At the transition-state theory on rev-vdW-DF2//r2SCAN+rVV10 level, the reaction [C8H18O3P]H* + HfCl4 → [C8H18O3P]HfCl3* + HCl at a full inhibitor layer of octylphosphonic acid (bound by OctPO3H2 → PC8H18O3* + ½ H2; 5.4 per nm²) on W (110), bare (surface cell area 1.48 nm², p = 10 Pa) (remark: not checked against measurements; from a constrained structure, not a true saddle; with estimated vibrations) shows a log10 of the rate constant of the reaction from the adsorbed state in s⁻¹ (250 °C) of -32.6.

At the r2SCAN+rVV10 level, the reaction [C4H9S]* + Mo(CO)6 → [C4H9S]Mo(CO)5* + CO at a full inhibitor layer of butanethiol (bound by BuSH → C4H9S* + ½ H2; 5.6 per nm²) on bare TiN(100) (1.78 nm² cell) (remark: not checked against measurements; from a constrained structure, not a true saddle; its electronic state is in doubt; the reference layer relaxed to a lower form) shows an activation barrier (from the adsorbed state) of 5.04 eV.

According to transition-state theory on HSE06-D3(BJ)//r2SCAN+rVV10, the reaction Ru(tmm)(CO)3 → Ru(tmm)(CO)2* + CO (Ru(tmm)(CO)3 = tricarbonyl(trimethylenemethane)ruthenium) at a full inhibitor layer of pinacolborane (bound by HBpin + H* → BC6H12O2* + H2; 1.7 per nm²) on a-Si₃N₄ slab terminated by NH₂ (4.3 nm⁻²) and NH (4.3 nm⁻²) (surface cell area 1.16 nm², p = 10 Pa) (remark: not checked against measurements; from a constrained structure, not a true saddle; its edge-sharing tetrahedra may be unusually reactive; one patch of a glass that a learned potential made; the constraint may raise the top; the slab has a lower form; with estimated vibrations) has a log10 of the rate constant of the reaction from the adsorbed state in s⁻¹ (250 °C) of -14.2.

At the transition-state theory on optB88-vdW//r2SCAN+rVV10 level, the reaction Hf(NMe2)4 → Hf(NMe2)3* + NMe2* (Hf(NMe2)4 = tetrakis(dimethylamido)hafnium) at a full inhibitor layer of butanethiol (bound by BuSH + OH* → C4H9S* + H2O; 5.5 per nm²) on hydroxylated wurtzite ZnO(0001), with 5.6 bridging OH per nm² (1.44 nm² cell, gas at 10 Pa) (remark: not checked against measurements; from a constrained structure, not a true saddle; the final products' energy is unknown; the polar slab has an unscreened field; with estimated vibrations) shows a log10 of the net rate per site in s⁻¹, ignoring competing reactions (150 °C) of -126.5, a log10 of the net rate per site in s⁻¹, ignoring competing reactions (250 °C) of -103.8 and a log10 of the net rate per site in s⁻¹, ignoring competing reactions (350 °C) of -88.3.

At the transition-state theory on ωB97M-V//r2SCAN+rVV10 level, the reaction O-[C3H9Si]* + GaMe3 → O-GaMe2* + [C3H9Si]Me (GaMe3 = trimethylgallium) at a full inhibitor layer of (dimethylamino)trimethylsilane (bound by SiMe3(NMe2) + H* → SiC3H9* + C2H7N; 2.8 per nm²), less one molecule per cell, on amorphous SiO₂ surface with an OH density of 4.1 nm⁻² (surface cell area 1.45 nm², p = 10 Pa) (remark: not checked against measurements; one patch of a glass that a learned potential made; the slab has a lower form; with estimated vibrations) shows a log10 of the rate constant of the reaction from the adsorbed state in s⁻¹ (250 °C) of -8.4.

At the rev-vdW-DF2//r2SCAN+rVV10 level, the reaction O-H* + MoCl5 → O-MoCl4* + HCl on GaN(0001) with 75% of the surface Ga atoms bearing OH and 25% bearing H₂O (1.05 nm² supercell) (remark: r2SCAN+rVV10 missed its lab check on barriers; a higher saddle may lie on the way; other bonds change too; the polar slab has an unscreened field; the slab has a lower form) shows a transition-state energy (relative to the separated reactants) of -0.52 eV.

At the r2SCAN+rVV10 level, H2 adsorbed on product state of O-H* + Ru(C₆H₆)(chd) → O-Ru(C₆H₆)(chd·H)* on a-Al₂O₃ at 7.2 OH nm⁻² (1.11 nm² supercell) (remark: not checked against measurements; one patch of a glass that a learned potential made; the slab has a lower form) shows a molecular adsorption energy (negative if bound) of -0.12 eV.

At the HSE06-D3(BJ)//r2SCAN+rVV10 level, the reaction Si2H6 → SiH2(SiH3)* + H* on Ge(100)-(2×1), with one H on each dimer atom (1.28 nm² cell) (remark: not checked against measurements) shows a reaction energy (from the separated reactants to the adsorbed products) of -0.47 eV.

According to transition-state theory on optB88-vdW//r2SCAN+rVV10 (no better than guessing on published processes), the initial uptake of bis(acetylacetonato)dicarbonylruthenium with no inhibitor on pristine Ru(0001) against hydroxylated m-ZrO₂(1̄11) carrying 4.5 μ-OH per nm² (gas-phase precursor at a pressure of 10 Pa) (remark: r2SCAN+rVV10 missed its lab check on sticking probabilities; first steps on ideal surfaces, not a film's selectivity; this approach missed its lab check on selectivity; uptake on Ru(0001) may be too high; uptake on ZrO2 may be too high) has a log10 of the uptake rate on Ru(0001) over that on ZrO2 (150 °C) of 0.0.

According to transition-state theory on rev-vdW-DF2//r2SCAN+rVV10, the reaction O-H* + HfCpCl3 → O-Hf(C5H5)Cl2* + HCl (HfCpCl3 = trichloro(cyclopentadienyl)hafnium) at a full inhibitor layer of butanethiol (bound by BuSH + OH* → C4H9S* + H2O; 3.3 per nm²) on amorphous HfO₂ surface with an OH density of 6.7 nm⁻² (surface cell area 1.19 nm², p = 10 Pa) (remark: not checked against measurements; from a constrained structure, not a true saddle; one patch of a glass that a learned potential made; with estimated vibrations) has a log10 of the net rate per site in s⁻¹, ignoring competing reactions (150 °C) of -1.3, a log10 of the net rate per site in s⁻¹, ignoring competing reactions (250 °C) of -1.6 and a log10 of the net rate per site in s⁻¹, ignoring competing reactions (350 °C) of -1.7.

According to ωB97M-V//r2SCAN+rVV10, the reaction MoOF3* + H2 → MoHF3(OH)* on hydroxylated monoclinic ZrO₂(1̄11), with 4.5 bridging OH per nm², carrying the product of O-H* + MoOF₄ → O-MoOF₃* + HF (1.33 nm² supercell) (remark: not checked against measurements) has a transition-state energy (relative to the separated reactants) of 1.37 eV and a reaction energy (from the separated reactants to the adsorbed products) of -0.10 eV.

At the rev-vdW-DF2//r2SCAN+rVV10 level, the reaction Ru(C5H5)* + H2 → RuH* + CpH on amorphous WO3 with 4.1 OH per nm² (a model of tungsten's native oxide), carrying the product of O-H* + RuCp2 → O-Ru(C5H5)* + CpH (1.46 nm² supercell) (remark: not checked against measurements; one patch of a glass that a learned potential made; the precursor's own reaction is doubtful) shows an activation barrier (from the adsorbed state) of 1.10 eV, a transition-state energy (relative to the separated reactants) of 1.02 eV, a reaction energy (from the separated reactants to the adsorbed products) of 0.14 eV, a reaction energy (from the separated reactants to the separated products) of 3.41 eV and a desorption energy of the gaseous product of 3.26 eV.

According to r2SCAN+rVV10, the reaction Mo(C6H6)2 → C12H11Mo* + H* (by C-H scission, on the surface's metal atoms) on bare cubic TaN(100), distorted (1.54 nm² supercell) (remark: this method missed its lab check on barriers; a structure isn't fully relaxed; the ideal slab's distortion is peculiar to this cell; the saddle may be that of another motion) has a transition-state energy (relative to the separated reactants) of 0.57 eV.

At the transition-state theory on rev-vdW-DF2//r2SCAN+rVV10 level, MoCl5 adsorbed on a full inhibitor layer of butanethiol (bound by BuSH → C4H9S* + ½ H2; 7.0 per nm²) on Rh (111), bare (0.99 nm² supercell) (remark: not checked against measurements; its electronic state is in doubt; r2SCAN+rVV10's magnetism here may be an artefact; the adsorbed precursor is ionized, so this holds only at about one per cell; with estimated vibrations) shows a Arrhenius activation energy of molecular desorption (400 °C) of 0.75 eV, a log10 of the rate constant of molecular desorption in s⁻¹ (250 °C) of 9.6, a log10 of the rate constant of molecular desorption in s⁻¹ (400 °C) of 11.2 and a log10 of the rate constant of molecular desorption in s⁻¹ (550 °C) of 12.2.

At the transition-state theory on rev-vdW-DF2//r2SCAN+rVV10 level, the reaction [CH3O3S]* + Ru(tmm)(CO)3 → [CH3O3S]Ru(tmm)(CO)2* + CO (Ru(tmm)(CO)3 = tricarbonyl(trimethylenemethane)ruthenium) at a full inhibitor layer of methanesulfonic acid (bound by MeSO3H → CH3SO3* + ½ H2; 5.4 per nm²) on Cu (111), bare (surface cell area 1.48 nm², p = 10 Pa) (remark: not checked against measurements; an unconfirmed saddle; the reference layer relaxed to a lower form; with estimated vibrations) shows a log10 of the rate constant of the reaction from the adsorbed state in s⁻¹ (250 °C) of -5.8 and a log10 of the reaction probability per collision (250 °C) of -20.4.

At the rev-vdW-DF2//r2SCAN+rVV10 level, the reaction C6H17N2Si* + H2O → SiMe2(NMe2)2 + OH* at a full inhibitor layer of bis(dimethylamino)dimethylsilane (bound by SiMe2(NMe2)2 → SiC6H17N2* + ½ H2; 1.2 per nm²) on Pt (111), bare (1.67 nm² supercell) (remark: r2SCAN+rVV10 missed its lab check on layers' densities and losses) shows an activation barrier (from the adsorbed state) of 1.75 eV, a transition-state energy (relative to the separated reactants) of 1.29 eV, a reaction energy (from the separated reactants to the adsorbed products) of 0.47 eV, a reaction energy (from the separated reactants to the separated products) of 1.69 eV and a desorption energy of the gaseous product of 1.23 eV.